Simulation summary

## Si: silicon with 2 B and 1 N added, and 2 Si removed, in charge state −1, structure a050c0
PBEsol results
E − E_start: -1.90 eV